According to DFT (r2SCAN), La5Y in Cmmm has a nearest neighbours (La–La) of 3.71 Å and a nearest neighbours (La–Y) of 3.73 Å. According to DFT (r2SCAN), Al5 Pd2 in #15 has a nearest neighbours (Pd–Al) of 2.52 Å. According to r²SCAN+U, MgMnFeO4 in P4122 has a nearest neighbours (Fe–O) of 1.89 Å, a nearest neighbours (Mn–O) of 1.93 Å and a nearest neighbours (Mg–O) of 2.03 Å. At the DFT (r2SCAN) level, Mg2Rh5Si2As in P4/mbm shows a nearest neighbours (Rh–Si) of 2.34 Å, a nearest neighbours (Rh–As) of 2.64 Å and a nearest neighbours (Mg–Si) of 2.66 Å. At the r²SCAN+U level, Co1 Fe2 O6 Pa1 in #7 shows a nearest neighbours (Fe–O) of 2.00 Å, a nearest neighbours (Co–O) of 2.04 Å and a nearest neighbours (Pa–O) of 2.15 Å. According to DFT (r2SCAN), Ge1 K1 Na1 O3 in #33 has a nearest neighbours (Ge–O) of 1.71 Å, a nearest neighbours (Na–O) of 2.24 Å and a nearest neighbours (K–O) of 2.79 Å. At the DFT (r2SCAN) level, Ag5 Br2 S4 V1 in #38 shows a nearest neighbours (V–S) of 2.18 Å, a nearest neighbours (Ag–S) of 2.50 Å and a nearest neighbours (Ag–Br) of 2.72 Å. According to DFT (r2SCAN), Ba4 O12 Re2 Ru1 in #166 has a nearest neighbours (Re–O) of 1.83 Å, a nearest neighbours (Ru–O) of 2.07 Å and a nearest neighbours (Ba–O) of 2.77 Å. At the r²SCAN+rVV10 level, KCd<sub>3</sub>Cl<sub>7</sub>·4H<sub>2</sub>O in #11 shows a nearest neighbours (O–H) of 0.97 Å, a nearest neighbours (Cd–O) of 2.31 Å, a nearest neighbours (H–Cl) of 2.33 Å, a nearest neighbours (Cd–Cl) of 2.56 Å and a nearest neighbours (K–O) of 2.70 Å. According to DFT (r2SCAN), Au1 Hf1 Pd1 Rh1 in #47 has a nearest neighbours (Hf–Rh) of 2.77 Å and a nearest neighbours (Pd–Au) of 2.77 Å. According to DFT (r2SCAN), F5 La1 Ra1 in #15 has a nearest neighbours (La–F) of 2.40 Å and a nearest neighbours (Ra–F) of 2.78 Å. According to r²SCAN+rVV10, AuSn3As in C2/m has a nearest neighbours (Sn–As) of 2.69 Å and a nearest neighbours (Au–Sn) of 2.71 Å. According to r²SCAN+U, Sr2LaMoO6 in C2/m has a nearest neighbours (Mo–O) of 1.92 Å, a nearest neighbours (La–O) of 2.35 Å and a nearest neighbours (Sr–O) of 2.54 Å. According to DFT (r2SCAN), O9 Se2 Ta2 in #14 has a nearest neighbours (Se–O) of 1.69 Å and a nearest neighbours (Ta–O) of 1.89 Å. According to DFT (r2SCAN), O9 P3 Pd1 in #9 has a nearest neighbours (P–O) of 1.48 Å and a nearest neighbours (Pd–O) of 1.97 Å. At the DFT (r2SCAN) level, La3Ru2B2N3 in I4/mmm shows a nearest neighbours (B–N) of 1.47 Å, a nearest neighbours (Ru–B) of 2.26 Å and a nearest neighbours (La–N) of 2.53 Å.